{"compound": "LuLiTeS", "space_group": "No. 160", "method": "DFT-r2SCAN", "shear modulus [GPa]": 21, "Young's modulus [GPa]": 55}
{"compound": "CuPt-type In0.5Ga0.5P", "method": "DFT-r2SCAN", "shear modulus [GPa]": 43, "Young's modulus [GPa]": 108}
{"compound": "PdV", "space_group": "No. 123", "method": "DFT-r2SCAN", "shear modulus [GPa]": 73, "Young's modulus [GPa]": 187}
{"compound": "white tin (Sn)", "lab value": "shear modulus 20.8 GPa, Young's modulus 45 GPa (approximate)", "method": "DFT-r2SCAN", "shear modulus [GPa]": 25, "Young's modulus [GPa]": 66}
{"compound": "Ti2VO5", "space_group": "Cmcm", "method": "r²SCAN+U", "shear modulus [GPa]": 74, "Young's modulus [GPa]": 197}
{"compound": "ordered CuGaSe0.5S1.5", "space_group": "No. 5", "method": "DFT-r2SCAN", "shear modulus [GPa]": 37, "Young's modulus [GPa]": 97}
{"compound": "Al2O3", "space_group": "Pbcn", "lab value": "Al2O3 (phase not stated): shear modulus 154 GPa (296 K, fiber, 20 um diameter), Young's modulus 379 GPa (fibre)", "method": "DFT-r2SCAN", "shear modulus [GPa]": 164, "Young's modulus [GPa]": 406}
{"compound": "AlLaBaO4", "space_group": "No. 19", "method": "r²SCAN+rVV10", "shear modulus [GPa]": 58, "Young's modulus [GPa]": 149}